DFT results

crystal	system	theory	result
cyclo[C(CHC)CHCHCHCH] adsorbed on Co(0001)	-	rev-vdW-DF2	nearest-neighbour C_ads–Co_surf distance 1.86 angstrom; longest C-C bond length in the adsorbate 1.47 angstrom
C2H2 adsorbed on bare CoSi2(111), ending in a Si-Co-Si trilayer	coverage 0.91 per nm², intact	r2SCAN+rVV10	shortest interfacial C-Co bond, adsorbate C to substrate Co 2.08 angstrom; shortest interfacial C-Si bond, adsorbate C to substrate Si 1.87 angstrom; largest Δr(C–C) upon adsorption 0.201 angstrom; maximum adsorption-induced C–H bond length change 0.031 angstrom
CH3CH(CH2)NCH adsorbate on the Al/Co-terminated CoAl(110) facet	-	rev-vdW-DF2	nearest-neighbour C_ads–Co_surf distance 1.92 angstrom; nearest-neighbour C_ads–Al_surf distance 2.14 angstrom; nearest-neighbour N_ads–Al_surf distance 1.90 angstrom; nearest-neighbour N_ads–Co_surf distance 2.00 angstrom; maximum C-N bond length within the adsorbate 1.48 angstrom; longest C-C bond length in the adsorbate 1.55 angstrom